Relaxed structures from a DFT study of interstitial O near the interface of amorphous HfO2 on amorphous In2O3

They can include metastable forms and reference structures, such as a clean host or a free molecule. Learned potentials proposed many of the starting structures, and made any amorphous part.

A periodic cell (Hf80In104O317, charge -2), relaxed in HSE06:
501
Lattice="11 11 0 -11 11 0 0 0 26.2338" pbc="T T T"
O -0.157 9.482 -0.002
O -0.124 20.518 0.018
O -3.351 14.906 0.166
Hf -3.238 8.061 0.268
Hf 7.701 8.131 0.251
O 5.766 9.424 0.342
Hf -5.134 16.301 0.336
O -1.469 18.226 0.32
O 0.049 4.567 0.418
Hf -5.415 5.492 0.364
O -1.428 7.117 0.358
O -5.238 9.401 0.358
In 1.953 5.612 0.466
O 4.062 6.311 0.467
O -0.121 15.532 0.454
In 1.74 16.621 0.541
O 3.866 17.405 0.545
O 1.011 11.824 0.596
O -9.972 11.873 0.57
In -1.241 11.21 0.684
In 9.807 11.229 0.65
O 7.704 11.865 0.77
O -3.307 11.983 0.779
O 2.72 3.617 1.01
O 2.658 14.646 0.979
O -8.359 9.702 1.112
O 2.739 9.703 1.091
In 4.097 8.172 1.262
In -6.867 8.314 1.28
In 0.754 2.904 1.427
In -5.266 11.346 1.397
In 5.689 11.308 1.428
In 0.703 13.863 1.396
O -4.378 6.997 1.621
O 6.691 7.013 1.619
O -7.229 12.249 1.62
O 3.759 12.281 1.622
O -2.376 9.392 1.651
O 8.651 9.405 1.688
In -0.143 8.234 1.837
O -1.103 1.961 1.925
In -0.271 19.337 1.876
O 1.709 7.187 1.996
O -1.13 12.956 1.975
In -3.122 13.859 2.042
O 1.47 18.179 2.045
In 7.92 13.808 2.058
O 5.587 15.571 2.133
O -5.452 15.579 2.183
In 2.086 11.147 2.448
In -8.905 11.175 2.458
O -4.923 13.001 2.699
O 6.095 12.984 2.661
In -6.824 14.051 2.71
In 4.206 14.063 2.697
O 1.011 4.737 2.939
O 0.946 15.706 2.889
O 0.296 10.021 3.027
O -2.726 4.622 3.123
O 0.199 21.167 3.094
O -2.812 15.673 3.214
O 1.34 1.953 3.309
O 4.337 7.482 3.332
O -6.801 7.614 3.289
In -3.503 9.254 3.34
O -5.35 10.222 3.285
O 5.64 10.218 3.321
O 1.312 12.931 3.307
In -4.418 5.898 3.441
In 7.509 9.259 3.35
In -4.718 17.065 3.458
In -0.833 5.299 3.633
In -0.879 16.365 3.56
O -0.877 7.393 3.688
In 2.385 17.459 3.729
O -0.983 18.454 3.713
In 2.384 6.386 3.763
In -0.717 1.419 3.946
In -0.748 12.544 4.019
O -2.773 13.023 4.135
O 8.246 12.956 4.116
O 3.489 15.54 4.124
O 3.468 4.521 4.194
O -3.749 7.579 4.416
O 7.136 7.643 4.469
O 2.705 10.549 4.518
O -8.339 10.58 4.522
In -4.676 11.972 4.601
In 6.33 11.966 4.6
In 1.604 14.604 4.607
In 1.556 3.595 4.686
O -6.696 13.047 4.674
O 4.33 13.054 4.661
O -0.581 3.396 4.794
In 4.263 9.046 4.798
In -6.761 9.096 4.788
O -0.568 14.495 4.902
In 0.823 9.551 4.998
O 7.891 10.432 5
O -3.079 10.459 4.952
In 0.787 20.585 5.046
O 2.284 7.995 5.216
O 2.244 19.053 5.229
In -2.91 14.785 5.268
O -4.606 5.051 5.408
O -4.703 16.127 5.409
In -2.706 3.589 5.474
O 1.316 16.596 5.513
O 1.24 5.574 5.59
In -2.004 7.515 5.591
In -2.093 18.55 5.59
O -0.295 0.453 5.721
O -1.765 5.488 5.686
O -0.264 11.447 5.679
O -1.796 16.541 5.69
In -6.251 14.751 5.835
In 4.783 14.761 5.809
O -5.889 10.744 6.133
In -7.788 11.885 6.138
In 3.2 11.896 6.132
O 5.107 10.777 6.199
O 6.679 13.436 6.211
O -4.349 13.509 6.205
O 1.82 2.537 6.449
O -0.601 8.867 6.417
O 1.816 13.546 6.388
O -0.666 19.872 6.461
O -6.345 7.975 6.575
O 4.639 7.993 6.621
In -1.966 10.522 6.657
In 8.99 10.544 6.701
In -0.205 15.804 6.819
In 2.628 17.734 6.894
In -0.259 4.933 7.049
In 2.568 6.714 6.963
In -4.973 6.383 7.132
O -3.368 7.9 7.145
O 4.138 5.249 7.235
In 5.962 6.385 7.187
O 7.587 7.871 7.182
O 4.162 16.267 7.182
O -1.36 3.092 7.436
In 0.321 1.6 7.55
O -6.793 13.362 7.476
O 4.2 13.408 7.464
O -9.125 10.896 7.602
O 1.925 10.922 7.63
In 0.364 12.565 7.557
O -1.134 14.12 7.693
In -5.231 9.368 7.838
In 5.689 9.404 7.873
In -4.96 12.43 7.867
In 5.992 12.401 7.853
O -3.564 10.82 8.03
O 1.561 5.005 8.15
O 7.403 10.782 8.107
O 1.523 15.997 8.092
O -0.902 6.432 8.353
O -0.831 11.053 8.383
O 10.117 11.11 8.423
O 1.523 18.683 8.361
O 1.688 7.677 8.548
O -1.189 16.986 8.47
In 2.955 3.605 8.56
O -3.692 5.177 8.551
In 0.412 9.267 8.606
In 2.958 14.641 8.571
O -3.828 16.184 8.632
In 0.417 20.392 8.557
O -6.278 10.927 8.927
O 4.71 11.016 9.015
In -2.708 7.187 9.055
O -5.041 7.658 9.058
O 5.933 7.751 9.123
In -2.822 18.216 9.083
In -2.275 3.455 9.349
O 1.547 2.125 9.379
O 1.526 13.164 9.368
In -1.979 14.986 9.395
In 0.621 17.166 9.522
In -8.281 11.323 9.568
In 2.689 11.36 9.626
O 6.605 13.428 9.566
In 0.709 6.036 9.743
O -1.411 8.866 9.685
O -4.503 13.294 9.681
O -1.395 19.823 9.674
O -0.492 4.27 9.938
In -2.327 10.828 9.981
In 8.597 10.783 10.063
O 4.095 15.347 10.092
In 6.09 15.537 10.129
O 4.03 4.175 10.188
In -4.957 15.334 10.184
O -9.534 9.893 10.37
O 1.42 9.956 10.427
O -0.285 15.523 10.507
O -1.716 1.75 10.619
O -1.599 12.846 10.611
O -4.258 9.94 10.715
In -5.359 11.694 10.815
In 5.549 11.945 10.85
O 6.617 10.086 10.868
In 0.445 2.905 11.134
In -5.262 7.991 11.137
In 0.393 13.651 11.142
O -3.045 7.271 11.151
In 5.657 7.972 11.185
O -3.086 15.248 11.243
O -3.076 18.323 11.175
O -3.134 4.255 11.259
O -7.381 7.398 11.262
O 3.577 7.42 11.292
O -7.316 11.944 11.321
O 3.584 12.247 11.33
O 0.458 7.175 11.438
O 0.598 18.057 11.365
O 1.657 4.809 11.526
O 5.758 5.835 11.69
O -5.199 5.906 11.719
In -1.243 19.216 11.749
In -1.313 8.264 11.797
In 3.659 5.402 11.945
In 1.99 8.592 11.888
O 1.989 15.211 11.895
In 2.04 19.567 11.86
In 3.752 16.397 11.971
O -1.973 10.272 12.059
O 8.939 10.168 12.177
In -2.686 13.533 12.389
In 8.339 13.592 12.407
O -4.234 12.127 12.465
O 6.711 12.293 12.477
In -3.29 5.831 12.739
In 0.281 16.306 12.665
In -3.312 16.828 12.684
O 1.167 1.788 12.772
O -0.767 3.683 12.831
O 0.945 12.437 12.813
In 0.232 5.523 13.002
In -7.787 13.078 12.969
In 2.975 13.429 13.042
O -0.737 14.541 12.954
In 7.006 10.34 13.122
O -6.596 14.7 13.102
O 4.585 14.705 13.129
O -5.176 8.718 13.154
O 5.807 8.67 13.187
O 0.207 19.954 13.202
O 0.18 9.037 13.293
In -3.781 10.251 13.278
O -1.415 17.668 13.262
O -1.493 6.787 13.394
In -0.57 10.945 13.422
O 3.098 9.125 13.548
O -7.906 9.027 13.576
In 10.128 10.661 13.813
O -1.8 12.505 14.038
O 9.311 12.569 13.992
O -3.825 14.467 14.085
O 7.288 14.558 14.136
O 4.019 6.107 14.175
O 4.043 17.067 14.175
O 1.444 4.14 14.312
O 1.657 14.739 14.435
O 0.942 17.291 14.435
Hf 0.179 2.628 14.55
O -4.161 17 14.535
O -4.237 6.058 14.579
O -7.327 11.92 14.594
O 3.671 12.088 14.562
O 0.827 6.595 14.719
Hf -6.461 8.081 14.716
O -2.231 9.348 14.716
Hf 0.1 13.591 14.679
Hf 4.486 8.131 14.753
In -8.786 10.366 14.847
In 2.259 10.539 14.782
Hf -5.598 15.353 14.764
Hf 5.462 15.351 14.798
O 8.999 9.194 14.926
Hf -0.44 18.693 14.937
Hf -0.528 8.078 15.137
O 6.98 11.308 15.103
O -10.478 11.495 15.099
O -4.126 11.344 15.166
O 0.472 11.538 15.22
Hf 2.422 5.55 15.52
Hf 2.483 16.452 15.505
O -1.291 3.641 15.627
Hf -3.098 13.225 15.585
Hf 7.971 13.259 15.575
O -1.367 14.603 15.649
O 1.184 8.96 15.726
O 1.081 19.729 15.738
O -4.82 8.446 15.83
O 3.576 3.896 15.893
O 6.142 8.368 15.854
O 3.859 9.816 16.045
O 3.671 14.887 15.986
O -7.164 9.723 16.087
Hf -6.078 11.617 16.201
Hf 4.921 11.673 16.171
O -5.137 13.625 16.174
O 5.939 13.614 16.207
O -1.634 17.468 16.189
O -1.744 6.574 16.265
O 3.308 7.258 16.325
O 3.317 18.194 16.296
Hf -3.759 17.857 16.382
O 0.929 2.408 16.533
Hf -3.82 6.879 16.454
Hf -2.932 10.111 16.539
Hf 8.182 10.15 16.608
O -1.913 11.879 16.643
O 9.164 11.943 16.563
O -5.273 16.416 16.618
O -5.271 5.408 16.707
O 0.807 13.438 16.727
O -0.94 9.492 16.985
Hf -1.593 4.757 17.244
Hf -1.604 15.694 17.298
O 1.713 16.067 17.34
O -0.815 20.823 17.293
O -2.973 3.287 17.434
O 1.724 5.098 17.356
Hf 2.238 8.598 17.371
O 6.248 10.723 17.434
O -3.018 14.245 17.45
Hf 2.302 19.546 17.396
Hf 0.093 0.726 17.462
O -4.754 10.727 17.5
Hf 0.019 11.744 17.486
Hf 2.545 3.12 17.593
O -7.345 12.208 17.591
O 3.639 12.189 17.596
O 8.007 8.381 17.699
Hf 2.548 14.126 17.664
O -3.149 8.412 17.778
O -9.334 10.455 17.819
Hf -4.805 15.043 17.933
O 1.514 10.446 17.956
Hf 6.236 15.023 17.992
O 0.664 7.527 18.13
O -3.285 16.658 18.147
O 0.672 18.512 18.149
O -3.344 5.65 18.239
O -6.639 14.441 18.499
O 4.403 14.429 18.565
O -0.421 4.483 18.777
O -0.397 15.449 18.809
O 1.472 1.674 18.946
Hf -1.109 8.666 18.858
O -2.543 10.414 18.93
O 8.35 10.459 18.889
Hf -0.991 19.625 18.899
O 1.505 12.688 19.024
O -0.936 1.553 19.077
Hf 6.499 9.742 19.142
O -0.937 12.568 19.146
O 3.21 9.026 19.179
O -7.767 9.069 19.205
Hf -4.46 9.788 19.228
Hf 1.158 5.836 19.343
O 5.858 7.888 19.385
Hf -8.051 11.208 19.376
Hf 2.904 11.174 19.404
Hf 1.193 16.835 19.361
O -5.133 7.939 19.473
O 2.034 3.917 19.572
O 2.129 14.921 19.634
O 3.117 17.326 19.554
O 3.187 6.149 19.651
O -5.043 15.786 19.796
O -1.936 7.195 19.916
O 4.951 10.789 19.916
O -6.033 10.914 19.861
O -1.939 18.181 19.94
Hf 0.214 2.934 20.14
O 6.144 15.462 20.059
Hf -3.849 6.41 20.221
Hf 0.229 13.936 20.183
Hf -3.844 17.414 20.181
O -0.487 9.898 20.294
O -0.5 20.933 20.314
Hf 3.998 4.084 20.382
Hf -6.973 7.677 20.539
Hf 4.026 7.664 20.504
Hf 8.913 11.609 20.468
Hf -2.163 11.693 20.549
O -3.788 13.008 20.508
Hf 4.119 14.661 20.533
O 0.514 7.401 20.647
O 7.195 12.805 20.634
O 0.476 18.456 20.628
O 3.666 12.711 20.834
O -7.428 12.851 20.809
O 7.127 10.245 21.112
O 0.24 4.898 21.187
O -3.849 10.406 21.172
O -9.013 10.722 21.231
O 1.953 10.736 21.224
O 0.26 15.914 21.19
O -2.577 5.124 21.275
O -1.437 2.481 21.375
Hf -5.51 12.204 21.42
O -2.674 16.144 21.351
O -5.535 6.591 21.482
O 5.472 6.639 21.486
O -1.418 13.502 21.493
Hf 5.637 11.782 21.586
Hf 0.834 9.086 21.726
Hf -1.114 6.522 21.842
O -5.758 14.35 21.822
Hf 0.861 20.088 21.775
Hf 7.46 14.495 21.865
Hf -1.124 17.525 21.858
O 1.052 2.459 21.996
O 3.049 4.841 22.013
O -3.194 7.543 22.009
O 2.788 8.094 22.011
O 1.126 13.46 22
O 3.232 15.71 21.981
O -3.21 18.606 22.047
Hf -3.527 14.45 22.139
O 2.793 19.086 22.067
O 5.393 13.859 22.157
O 9.298 11.109 22.408
O -1.72 11.159 22.483
O -0.985 8.496 22.644
O -0.983 19.503 22.664
O 4.266 10.914 22.761
O -6.562 11.129 22.76
Hf -8.483 12.096 22.778
Hf 2.514 12.067 22.819
Hf 8.038 9.543 22.92
Hf 1.293 4.434 23.02
Hf -2.969 9.551 22.954
Hf 1.367 15.472 23
O -4.396 12.813 23.086
O 0.735 17.48 23.14
O -4.537 4.792 23.203
O 0.674 6.467 23.191
Hf -0.763 1.754 23.302
Hf -4.556 6.828 23.376
Hf 6.414 6.832 23.367
O -4.985 8.814 23.448
Hf -0.677 12.803 23.387
O -4.531 15.799 23.387
Hf 4.405 4.429 23.572
O 6.766 11.334 23.562
O 8.208 13.769 23.55
Hf 4.462 15.393 23.635
O 6.139 8.857 23.662
O 4.483 6.475 23.842
O 1.141 9.008 23.822
O -10.16 11.578 23.803
O 0.87 11.554 23.842
O -7.995 13.839 23.776
O 3.072 13.795 23.814
O -1.695 6.161 23.919
O -2.462 14.132 23.857
O -1.661 17.225 23.937
O 1.152 20.018 23.86
Hf 2.594 7.305 23.973
O 4.534 17.433 23.956
Hf 2.61 18.304 24.037
O -0.226 3.584 24.055
O 0.022 14.587 24.125
O -3.858 10.755 24.37
O 2.469 5.216 24.529
Hf -5.932 10.28 24.549
O 2.521 16.211 24.515
Hf 5.008 10.293 24.582
Hf -0.512 7.784 24.679
Hf -0.541 18.852 24.719
O -2.428 8.685 24.752
O 8.58 9.001 24.812
O -7.848 11.442 24.829
O 3.489 8.906 24.935
O 3.149 11.435 24.896
O -7.496 8.911 24.988
O 9.353 12.094 25.042
Hf -3.587 12.66 24.977
O -1.562 12.19 25.111
Hf 7.432 12.745 25.126
In -1.626 15.587 25.258
In -1.549 4.655 25.353
O -4.156 6.562 25.395
O -4.137 17.647 25.368
Hf 1.728 10.121 25.523
Hf -9.256 10.179 25.518
O -6.067 14.893 25.473
O 5.01 14.871 25.529
O 1.295 7.334 25.622
O -5.553 12.136 25.629
O 5.484 12.101 25.637
O 1.236 18.278 25.605
In -7.408 13.239 25.861
In 3.563 13.247 25.885
O -3.121 3.567 26.23
